Calculated properties

formula	space group	case	method	remark	result
w-GaN with 18.8% Si and 6.25% compensating vacancies on the cation sublattice	-	stress-free, one quasi-random Ga36Si9N48 cell	HSE06	not checked against measurements	lattice constant a 3.135 Å; lattice constant c 5.106 Å
anatase TiO2 with 6 Ge for Ti in 8 formula units	-	one quasi-random cell, stress-free, space group C2/m, the ideal anatase cell's axes a ≤ b	r²SCAN+rVV10	not checked against measurements	lattice constant a 3.712 Å; lattice constant b 3.720 Å; lattice constant c 9.213 Å; volume per formula unit 31.80 Å³; largest deviation of a cell angle from 90° 0.1 degrees
polar orthorhombic (Pca21) ZrO2 with Sr on 3.12% of the cation sites and compensating vacancies on 1.56% of the O sites	-	(111) film at -3% biaxial strain, one quasi-random Zr31SrO63 cell	PBEsol	not checked against measurements	lattice constant a 5.201 Å; lattice constant b 5.006 Å; lattice constant c 5.047 Å
polar o-HfO$_{2}$ co-doped on the cation sublattice with Si (3.12%) and Ti (3.12%)	-	stress-free, one quasi-random Hf30SiTiO64 cell	r²SCAN+rVV10	not checked against measurements	lattice constant a 5.248 Å; lattice constant b 4.996 Å; lattice constant c 5.024 Å
zirconium-doped zinc blende AlN, 18.8% of cation sites, with vacancy compensation on 6.25% of cation sites	-	stress-free, one quasi-random Al36Zr9N48 cell	PBEsol	not checked against measurements	lattice constant a 4.477 Å
rock salt-type Al$_{0.67}$Sc$_{0.33}$N:Ga (8.33% of cations)	-	stress-free, one quasi-random Al28Sc16Ga4N48 cell	LDA	-	lattice constant a 4.189 Å
Sc-doped polar orthorhombic (Pca2_1) Hf$_{0.5}$Zr$_{0.5}$O$_{2}$ with Sc on 6.25% of cation sites, compensating vacancies on 1.56% and uncompensated vacancies on 3.12% of the O sites	-	stress-free, one quasi-random Hf15Zr15Sc2O61 cell	r²SCAN+rVV10	not checked against measurements	lattice constant a 5.241 Å; lattice constant b 5.036 Å; lattice constant c 5.059 Å
anatase TiO2 with 1 Ca for Ti and 2 Ta for Ti in 16 formula units	-	lowest arrangement found, stress-free, space group P1, the ideal anatase cell's axes a ≤ b	r²SCAN+rVV10	not checked against measurements	lattice constant a 3.804 Å; lattice constant b 3.817 Å; lattice constant c 9.757 Å; volume per formula unit 35.41 Å³; largest deviation of a cell angle from 90° 0.2 degrees
rutile-structured TiO$_{2}$ with Ti-site co-substitution of 1 Al and 1 Ta per 8-f.u. supercell	-	lowest arrangement found, (110) film at -2% biaxial strain, space group Cm, the ideal rutile cell's axes a ≤ b	r²SCAN+rVV10	not checked against measurements; for one orientation of the dopants	lattice constant a 4.562 Å; lattice constant b 4.562 Å; lattice constant c 2.898 Å; volume per formula unit 30.14 Å³; largest deviation of a cell angle from 90° 1.5 degrees
Ir$_{4}$MgBa$_{2}$Ge$_{4}$	Cmcm	axes b < a < c	r²SCAN	-	lattice constant a 11.134 Å; lattice constant b 7.136 Å; lattice constant c 11.591 Å
Se-doped wurtzite Zn$_{0.67}$Mg$_{0.33}$O (2.08% anion substitution)	-	stress-free, one quasi-random Zn32Mg16O47Se cell	LDA	not checked against measurements	lattice constant a 3.220 Å; lattice constant c 5.138 Å
Sn-doped polar orthorhombic (Pca2_1) HfO$_{2}$ with Sn on 3.12% of the cation sites and uncompensated vacancies on 3.12% of the O sites	-	stress-free, one quasi-random Hf31SnO62 cell	LDA	not checked against measurements	lattice constant a 5.187 Å; lattice constant b 4.970 Å; lattice constant c 5.005 Å